First-principles data

Q: What does GGA-PBE give for neutral interstitial silicon in trigonal Sn3Ge3Si2 (P3m1) (32-atom cell)?
A: The largest displacement of a host atom is 2.496 Å.